First-principles data

| Formula | Case | Theory | Remark | Quadrupolar coupling constant C_Q of ¹¹⁵In [MHz] | Electric field gradient asymmetry parameter | ∫(ρ↑ − ρ↓) dV over the atom's Voronoi cell [electrons] | Integrated s spin density inside the atomic PAW sphere [electrons] | d-orbital spin population in the atom's PAW sphere [electrons] |
|---|---|---|---|---|---|---|---|---|
| bixbyite diindium trioxide | zirconium atom occupying an indium lattice site neighboring an oxygen interstitial, charge 0, spin 1/2, on the In site with 6 O at a mean 2.19 Å, about C1 symmetry, nucleus: In with 6 O at 2.09 to 2.22 Å, 3.8 Å from the atom with the most spin | DFT-HSE06 | this charge is never the stable one | 148 | 0.79 | 0.001 | -0.002 | 0.002 |